DFT results

PBE0-D3(BJ)//ωB97X-D3(BJ) predicts that the gas-phase ion-pair formation e⁻ + SiH2(iBu) → SiH2⁻ + iBu⁺ (rearranged) + e⁻ (remark: not checked against measurements) has a 0 K thermochemical limit for the reaction of 7.98 eV.
ωB97M-V//ωB97X-D3(BJ) predicts that the gas-phase dissociative electron attachment e⁻ + S(OH)(OiPr) → S(OH) + OiPr⁻ (remark: not checked against measurements) has a 0 K thermochemical limit for the reaction of 1.10 eV.
ωB97X-D3(BJ) predicts that gaseous SiH2(AsH3)⁺ (doublet, rearranged, cation of: (arsine)dihydridosilicon) has a ZPVE of 1.100 eV, a harmonic frequency of the softest vibrational mode of 100 1/cm and a maximum harmonic wavenumber ν̃_max of 2385 1/cm.
HSE06-D3(BJ)//r2SCAN+rVV10 gives a neutral C atom on Si's site in clean Si(001)-2×1 (2.36 nm² cell) (remark: r2SCAN+rVV10 missed its lab check) a ΔE_seg (L9 → L1, surface layer), <0 favourable of -0.78 eV, a segregation energy from the ninth to the second atomic layer, negative if favourable of -0.12 eV, a segregation energy from layer 9 to layer 3 (between dimer rows), negative if favorable of 0.44 eV, an energy of the atom in the third layer under a dimer row relative to the ninth layer of -0.61 eV, a fourth-layer segregation energy between the dimer rows, referenced to the ninth layer, negative if favourable of 0.33 eV and a fourth-layer segregation energy under a dimer row, referenced to the ninth layer, negative if favourable of -0.68 eV.
transition-state theory on optB88-vdW//r2SCAN+rVV10 (no better than guessing on published processes) predicts that the initial uptake of MoCl5 after the inhibitor aniline (100 Pa; a layer with a one-molecule gap in each cell wherever it stays) on clean molybdenum (110) versus OH-terminated amorphous Ta₂O₅ (4.7 OH/nm²) (P_prec = 10 Pa) (remark: r2SCAN+rVV10 missed its lab check on sticking probabilities; first steps on ideal surfaces, not a film's selectivity; one patch of a glass that a learned potential made; the limits are for a further step that takes 1 s or no time; the slab has a lower form; this approach missed its lab check on selectivity; uptake on Mo(110) may be too high; uptake on Ta2O5 may be too low) has a lower bound on log10(r_uptake on Mo(110) / r_uptake on Ta₂O₅) at 250 °C of 1.0 and an upper bound for the uptake rate on Mo(110) relative to that on Ta₂O₅, as log10, at 250 °C of 2.2.
r2SCAN+rVV10//rev-vdW-DF2 gives the reaction Zn(C2H5)(hfac)* → Zn(hfac)* + C2H5* on Rh(111) (hfac: hexafluoroacetylacetonate) (remark: this method puts whole depositions too far uphill; the slab's lower magnetic state isn't used) a ΔE_rxn (species adsorbed separately) of -0.11 eV.
scalar-relativistic PBE0 predicts that the Mg + V system (two neutral atoms in free space) (lowest electronic state found, relative to the separated-atom limit) (remark: not checked against measurements) has an interaction potential at an internuclear distance of 0.15 Å of 9672.4 eV, an interaction potential at an internuclear distance of 0.2 Å of 5523.2 eV, an interaction potential at an internuclear distance of 0.25 Å of 3470.3 eV, an interaction potential at an internuclear distance of 0.3 Å of 2358.7 eV, an interaction potential at an internuclear distance of 0.35 Å of 1656.1 eV and an interaction potential at an internuclear distance of 0.4 Å of 1153.3 eV.
DFT (PBEsol) predicts that CaTiO₃ with the perovskite structure ((001) thin film commensurately strained to LaNiO₃, film space group P21/m) (remark: not checked against measurements; its symmetry isn't settled) has a strain energy referenced to the fully relaxed, stress-free cell of 0.3 meV per formula unit, a mean biaxial stress (negative if compressive) of -0.6 GPa and a biaxial epitaxial strain η (negative = compressive, positive = tensile) of -0.21 %.